Simulation summary

1. AgBi3O4Br2 (space group Amm2), Sn substituting for Bi (site 2 of 3), 1 in 9: r2SCAN+rVV10 net spin moment of the cell 1 μB, largest spin moment on one atom 0.176 μB
2. TaRu3 (space group P63/mmc): DFT (PBEsol) density of states within about 0.4 eV of the Fermi level 1.129 states/eV per atom
3. ZnHfN2 (space group I-42d): MACE-MPA-0 (machine-learned potential) (remark: without LO-TO splitting) highest zone-center phonon frequency 652 cm-1
4. wolframite-type FeVO4 (space group P2/c), neutral Fe vacancy, 24-atom cell, from the pure elements: DFT (r2SCAN) (remark: not the ground state) formation energy 6.27 eV
5. Zr6AlGaN2 (space group Amm2): DFT (r2SCAN) density of states within about 0.4 eV of the Fermi level 0.544 states/eV per atom, energy of mixing from Zr3AlN and Zr3GaN in the Cmcm structure 0.070 meV/atom
6. Ag2HgGeS4 (space group I-42m), Se substituting for S, 1 in 16: DFT-LDA (remark: doubtful: it includes the strain energy of another functional's geometry) substitution energy 0.34 eV
7. Sc4Pd3Zn (space group P4/mmm), neutral Pd vacancy (next to 5 Pd, 8 Sc and 1 Zn), 32-atom cell: WC density of states within about 0.4 eV of the Fermi level 0.809 states/eV per atom
8. ordered Mg0.5Zn0.5Pd (space group I4/mmm), neutral Mg-site vacancy, cell size N_atoms = 32: hybrid DFT (HSE06) density of states within about 0.4 eV of the Fermi level 0.203 states/eV per atom
9. BaTiP2S8 (space group P-3), substitutional As on the P site, on 1 of 6 sublattice sites: GW (G0W0@r2SCAN) calculated widest gap near the Fermi level 1.739 eV, calculated gap between filled and empty levels 1.739 eV
10. CaFe2BiO6 (space group R3), substitutional Mn on the Fe site (site 2 of 2), 12.5% Mn-doped: HSEsol net spin moment of the cell 35 μB, largest spin moment on one atom 3.938 μB
11. MgGeSn2O6 (space group R3), substitutional In on the Sn site (site 1 of 2), on 1 of 8 sublattice sites: DFT (PBEsol) substitution energy 0.49 eV
12. C14 Laves phase NbCo2, substitutional Ir on the Co site (site 1 of 2), on 1 of 24 sublattice sites: PET-OMat-S (machine-learned potential) substitution energy -0.57 eV
13. LaPtGe3 (space group I4mm), (100) surface, 6.7 Å film: DFT (r2SCAN) surface energy 0.86 J/m2
14. ordered Sn0.5Ge0.5Se (space group P21/m), freestanding sheet, 2-layer-thick film: vdW-DF-C09 ionization energy 4.74 eV
15. (010) GaAlSSe2 surface (space group Cc), 23.0 Å thick film: rMS-RPBEl calculated band gap 2.42 eV
16. (110) Zr2Ag3 surface (space group I4/mmm), 4.7 Å thick film: HSE03 work function 3.87 eV